formula	space group	method	result
Ca1 Sb1 Zr1	I4/mmm, #139	r2SCAN+rVV10	average imaginary part of the interband relative permittivity (800–2500 nm) 14
K2 N4 Ti1 U1	P2/m, #10	r²SCAN	electron occupation of the 3d subshell per titanium atom 2.2; DOS-weighted average of E − E$_{VBM}$ over occupied Ti 3d states -2.81 eV; electron occupation of the 2p subshell per nitrogen atom 4.0; DOS-weighted average of E − E$_{VBM}$ over occupied N 2p states -2.48 eV